Computed values

Crystal	System	Functional	Remark	Initial-state O 1s core-level shift (CLS) from the mean O binding energy in the defect-free film [eV]	Initial-state oxygen 1s core-electron binding energy minus that of the same atom without the defect [eV]
low-density a-InGaZnO4 (ρ = 5.53 g/cm³)	O atom (neighbours In at 2.03 Å (which has 6 O), In at 2.04 Å (5 O), In at 2.07 Å (5 O); 2.66 Å from the defect) at interstitial H (charge -1; as H on metal; nearest metals In at 1.8 Å, In at 2.1 Å, Zn at 2.9 Å, In at 3.4 Å and In at 3.5 Å)	r²SCAN	not checked against measurements; a learned potential made the glass; usually not the lowest form at this charge; without the cell's charged background, about 0.2 eV higher per unit of positive charge; with the core hole its sign may differ	-0.83	-0.32